Computed values

trigonal aluminum antimonide (AlSb) (space group P3m1, no. 156), point defect V_Sb×, under -0.75% of biaxial strain in the (0001) plane, 36-atom cell by HSEsol (remark: doubtful: the step to a band edge, which was taken from another method's bands, may not hold here) => calculated maximum gap around the Fermi energy 0.514 eV, calculated energy separation between the highest filled and lowest empty states 0.000 eV; vs lab value: undoped AlSb (zincblende, F-43m): band gap 1.65 eV
TiNiGe (space group Pnma) by r2SCAN => calculated band gap 0.00 eV
monoclinic MgHg3Ge2Se8 (space group C2, no. 5) by PBE => conduction-band effective mass 0.08 m_0
tetragonal Pb2TeS (space group P4/mmm, no. 123) by PET-OMat-S (machine-learned potential) => average volume per atom 31.5 Å3/atom
CoPtGe2 (space group Pmn21), (100) surface, 3.6 Å film by MACE-MPA-0 (machine-learned potential) => surface formation energy 1.04 J m-2
MgIn3 (space group Pm-3m), (111) surface, 8.0 Å film by PBE => mean nearest-neighbour distance 3.228 angstrom, geometric slab thickness excluding atomic radii 5.485 angstrom, closest atom–atom distance 3.176 angstrom
TeMoO6 (space group P4mm) by HSE06 => calculated band gap 1.58 eV
HfSeTe, sheet by rSCAN (remark: doubtful: the gap is so narrow that the bands may be crossed or inverted) => calculated band gap 0.10 eV
ferroelectric lithium tantalate (space group R3c, no. 161), point defect Ru_Ta, 1 in 8 by HSE06@PBE (remark: doubtful) => calculated maximum gap around the Fermi energy 2.551 eV; vs lab value: undoped LiTaO3 (R3c): band gap 4.7 eV
tetragonal CoNi3Si8 (space group P4/mmm, no. 123), point defect Mn_Ni (site 2 of 2), 1 in 12 by LDA => lattice parameter a 3.754 angstrom, cell parameter along the c axis 10.63 angstrom, average of the 8 shortest interatomic distances from the doping site 2.279 angstrom, ΔV_atom/V_atom -0.191 %
antifluorite magnesium silicide(111) slab, 14.6 Å film by PBEsol => surface formation energy 0.67 J m-2
InGaSe2 (space group R3m) by PBE+D3(BJ) => lowest Γ-point phonon frequency excluding acoustic modes (imaginary reported as negative) 48.12 cm⁻¹
antifluorite magnesium germanide(111) slab (space group Fm-3m, no. 225), 3.7 Å film by WC => conduction band minimum below the vacuum level 2.87 eV
V3Si (space group P42/mmc), Ta substituting for V (next to 4 Si and 10 V), under +1.5% of biaxial strain in the (001) plane, 16.7% Ta by PBEsol (remark: doubtful) => DOS near EF (about ±0.4 eV) 1.091 states/eV per atom
monoclinic GaAlSb2 (space group Cm, no. 8) by PBE => formation enthalpy 0.05 eV/atom
tetragonal CuBiOTe (space group P4/nmm, no. 129) by PBEsol => formation enthalpy -0.58 eV/atom
trigonal Ga2NP (space group P3m1, no. 156) by WC => DOS near EF (about ±0.4 eV) 0.080 states/eV per atom
orthorhombic WMoSSe3 (space group Pmn2_1, no. 31), sheet, 2 layers by PBE+D3(BJ) => cleaving energy 0.59 J m-2
hexagonal zirconium mononitride (ZrN) (space group P6_3/mmc, no. 194), (10-10) surface, 8.2 Å film by LDA => vacuum work function 3.80 eV; vs lab value: ZrN (Fm-3m): work function 3.9 eV
HAlSO, sheet by r²SCAN+D3(BJ)-ATM (remark: doubtful: the cell and its end members may not have kept one structure) => alloy formation energy referenced to the corresponding HAlO2 and HAlS2 sheets -16.22 meV atom⁻¹
trigonal B6P5N (space group P31m, no. 157) by GFN1-xTB (tight binding) => average volume per atom 10.8 Å3/atom
rhombohedral LuTlSe2 (space group R-3m, no. 166), point defect P_Se, 12.5% P by r2SCAN => lattice parameter a 4.082 angstrom, cell parameter along the c axis 22.77 angstrom, average of the 3 shortest interatomic distances from the doping site 2.767 angstrom, ΔV_atom/V_atom -2.239 %
monoclinic Be3Zn3S4Se2(010) slab (space group Cm, no. 8), 16.8 Å film by PBEsol => calculated Eg^dir 2.808 eV
orthorhombic W3GeSi5(010) slab (space group Imm2, no. 44), 4.9 Å film by PBE => DOS near EF (about ±0.2 eV) 0.519 states/eV per atom
GaAlN2 (space group Cm), (010) surface, 6.3 Å film by PBE => conduction band minimum below the vacuum level 3.64 eV
YPt2Si2 (space group P4/nmm) by LDA => DOS near EF (about ±0.2 eV) 0.498 states/eV per atom
monoclinic LiNa2AgO2 (space group C2/c, no. 15) by PBE => density 3.490 g/cm^3, mean nearest-neighbour distance 2.123 angstrom, lattice parameter a 11.56 angstrom, b lattice parameter 6.063 angstrom, cell parameter along the c axis 5.737 angstrom, lattice angle β of the conventional cell 114.1 degrees
cubic Al4As3P (space group P-43m, no. 215) by GFN1-xTB (tight binding) => G_VRH 30.47 GPa, E_Hill 79.70 GPa, maximum zone-centre phonon frequency ω_max of the modelled cell 386.6 cm⁻¹, energy of mixing ΔE_mix (reference states: AlP and AlAs, both in space group F-43m) -20.07 meV atom⁻¹, Poisson's ratio (Voigt–Reuss–Hill average) 0.308, hardness (Vickers, empirical estimate) 4.601 GPa
ThB12 (space group Fm-3m), (001) surface, 7.6 Å film by rVV10 (remark: doubtful: it includes the strain energy of another functional's geometry) => surface formation energy 3.68 J m-2
BaTaS3, (10-10) film, about 12 Å thick, with Te for the outermost S by LDA+SOC => calculated band gap 0.00 eV
rhombohedral PbAl2SnO6 (space group R3, no. 146) by MACE-MPA-0+D3(BJ) (machine-learned potential) => K0 167 GPa
AuAsO4 (space group C2/c), neutral Au vacancy, 36-atom cell, from the pure elements by MACE-MPA-0 (machine-learned potential) (remark: doubtful: it relaxed to a cell whose proportions differ from the given one's by over 8%) => formation energy E_f 4.21 eV